{"compound": "4H-SiC", "space_group": "P63mc", "system": "Be on C's site, on the quasi-cubic site of C, net spin 2 μB at charge 0 and 1 μB at charge -1", "method": "DD-r²SCAN", "remark": "the same atoms are lower as another defect; the spin is unsure", "(1-/0) level relative to the valence band maximum [eV]": 1.82, "(1-/0) level's depth below the conduction band minimum [eV]": 1.68, "expt.": "SiC (phase not stated): defect level above the valence band = 0.42 eV (for Be, acceptor, simplified-model analysis, Hall measurements), defect level above the valence band = 0.42 eV (for Be, acceptor, first of two levels, simplified model analysis, Hall measurements)"}